crystal & system & method & remark & Fermi contact hyperfine parameter a of ¹¹⁵In [MHz] & anisotropic ¹¹⁵In hyperfine interaction constant b (A∥ = a + 2b) [MHz] \\
\hline
bixbyite In₂O₃ & indium vacancy, charge +2, spin 3/2, on the In site with 6 O at a mean 2.19 Å, about C2 symmetry, nucleus: In with 6 O at 2.10 to 2.27 Å, 2.27 Å from the atom with the most spin, mean of 2 alike & HSE06 & a lower, rearranged state exists; the state is in doubt; the ground state is unsure; the isotropic part lacks core polarization & -30.0 & -0.44 \\